According to evGW0, chalcopyrite cadmium silicon arsenide has a computed bandgap of 1.6 eV. Experimentally, CdSiAs2 (I-42d) has a band gap of 1.55 eV (chalcopyrite, 298 K, direct).

At the r2SCAN level, a dilute P impurity in Co25Ru4 (No. 217) shows a P solution energy E_sol of -0.60 eV, an enthalpy of dissolution per P atom at saturation of 0.88 eV and a P impurity relaxation volume Ω_rel of -1.1 Å3.

According to RPBE, the (130) facet of S2SbSc4 (No. 63) has an Ead of N using RPBE of -2.38 eV.

At the r2SCAN level, Co3Fe13 (No. 123) shows a mean atomic volume of 11 Å3/atom.

At the r2SCAN level, the (111) facet of Cu2LaSn2 (No. 129) shows a workfunction of 3.9 eV.

According to r2SCAN, Ag6SiO4(SeO4) (I41/amd) has an incompressibility of 83 GPa.

At the HSE06 level, LiNiO4Sb (No. 91) shows a net spin moment of 0.0 μB/atom.

According to r²SCAN+rVV10, the (10-2) facet of HP8Zr24 (No. 3) has a workfunction of 3.6 eV.

At the PBE0 level, CuHf15O32 (No. 1) shows a computed bandgap of 2.8 eV.

According to r2SCAN, the (123) facet of Ni4Sc5Si6 (No. 71) (without spin polarization) has a workfunction of 4.1 eV.

According to r2SCAN, ordered Sr0.5Ca0.5P (No. 189) has a ΔHf of -1.3 eV atom⁻¹.

At the G0W0@HSE06 level, GaHgSbTe (No. 160) (start: HSE06) shows a min. Eg^dir (G0W0, HSE06 start) of 0.33 eV and an excess of the smallest direct quasiparticle bandgap over the fundamental one in one-shot GW from HSE06 of 0.00 eV.

According to r2SCAN, interstitial H in Hf2AlN MAX phase (P63/mmc) has an Eb of one added H atom of 0.15 eV, a relaxation volume of one H interstitial of -0.1 Å3 and a net spin moment change of the simulation cell after inserting one hydrogen atom of 0.00 μB.

According to r²SCAN+U, at 300 K with vibrations, BaCoLa8O26Si6 (No. 143) has a V(300 K) from r2SCAN+U including phonons of 13.98 Å3/atom.

At the r2SCAN level, MoZn7 (No. 225) shows a ΔHf of 0.0 eV atom⁻¹.

At the HSE06 level, Ag4F48NbTa7 (No. 1) shows a computed electronic band gap Eg with SOC included of 3.21 eV.